{"formula": "amorphous indium gallium zinc oxide with an atomic ratio of In:Ga:Zn = 1:1:2", "case": "O atom (bonded to 1 Ga and 3 Zn; 2.99 Å from the defect) at an O vacancy holding two H (charge +2; as one H on metal and a hydroxyl; the missing O was bonded to 2 In and 2 Zn; nearest metals Zn at 1.9 Å, In at 2.2 Å, In at 2.5 Å, Zn at 2.6 Å and Ga at 3.3 Å)", "xc": "DFT-r2SCAN", "remark": "such values missed their lab check; a learned potential made the glass", "¹⁷O NMR quadrupolar coupling parameter C_Q [MHz]": 4.11, "ηQ": 0.68}